DFT results

Within HSE06, In2Al2N3P (Cm) is found to have a calculated smallest direct gap of 0.588 eV. Within AK13, rhombohedral Ca3SiO5 (R3m) (+1% uniaxial strain along [0001]) is found to have a mean electronic relative permittivity of 2.881, a long-wavelength refractive index (mean over directions) of 1.697 and a birefringence (extraordinary less ordinary index) of -0.002. When unstrained Ca3SiO5 (hatrurite, R3m) is measured, the size of the birefringence is 0.006 (at 589 nm, approximate value, natural mineral). When unstrained Ca3SiO5 (hexagonal, R3m) is measured, the refractive index is 1.716 (at 589 nm, along c). GaB3N3P (R3m) was studied in PBEsol, where its elastic constant C44 equals 121.6 GPa, its Poisson's ratio (Hill average) equals 0.245, its longitudinal speed of sound in a polycrystal equals 9.879 km/s, its transverse speed of sound in a polycrystal equals 5.741 km/s and its elastic Debye temperature equals 924.5 K. WGe5C6 (C222) (under 12 GPa) was studied in PBEsol, where its lowest optical phonon at the zone centre (negative if imaginary) equals 130.7 cm⁻¹. Au4Ca4Bi3Sb (P-43m) was studied in HSE06, where its volume equals 27.1 Å³/atom. Within r2SCAN, Ga7As4Sb3 (R3m) (at 8 GPa) is found to have a change in volume of -9.770 %. CoPdZn2N (P4/mmm) was studied in MACE-MPA-0 (machine-learned potential), where its lowest optical phonon at the zone centre (negative if imaginary) equals -36.21 cm⁻¹. Within PBEsol, CsScS2 (R3m) is found to have a static dielectric constant of 15.2.